{"compound": "PbSnO2", "space_group": "#11", "system": "two-dimensional structure, 2-layer stack", "method": "HSE06@PBE", "electron affinity [eV]": 2.70}
{"compound": "rocksalt CaS(001)", "system": "8.5 Å thick film", "method": "PBE", "electron affinity [eV]": 2.29}